Simulation summary

Q: What does PBEsol give for CaSn4 in I4/mmm?
A: The average volume per atom is 29.6 A^3/atom.